formula & symmetry & case & theory & remark & substitution energy [eV] \\
\hline
strontium dialuminate (SrAl$_{4}$O$_{7}$) & C2/c, No. 15 & $\mathrm{Ag_{Sr}}$, 1 in 4 & TM & doubtful: it includes the strain energy of another functional's geometry & 7.77 \\
WTiSi & Pnma, No. 62 & $\mathrm{Mg_{Ti}}$, 1 in 8 & TM & doubtful: it includes the strain energy of another functional's geometry & 1.94 \\
TiO & P-62m & Ta substituting for Ti (6-fold site), 1 in 18 & OFR2 & doubtful: it includes the strain energy of another functional's geometry & 2.46 \\
ordered ZnS$_{0.25}$Te$_{0.75}$ & P3m1, No. 156 & $\mathrm{Au_{Zn}}$ (site 4 of 4), 1 in 16 & OFR2 & doubtful: it includes the strain energy of another functional's geometry & 1.40 \\
zinc silicate-V & Imma, No. 74 & $\mathrm{S_{O}}$ (site 1 of 4), 1 in 16 & PBEsol & - & 4.22 \\
AuK$_{5}$P$_{2}$ & P6$_{3}$/mmc, No. 194 & $\mathrm{Cs_{K}}$ (next to 7 K and 4 P), 1 in 30 & WC & doubtful: it includes the strain energy of another functional's geometry & -0.06 \\
SnCu$_{3}$ & I4/mmm, No. 139 & $\mathrm{Li_{Cu}}$ (site 2 of 2), 1 in 24 & PBEsol & - & -0.57 \\
Cd3Zn5S5Se3 & Cm & P substituting for Se (next to 2 Cd and 2 Zn), 1 in 6 & HSE06 & - & 2.39 \\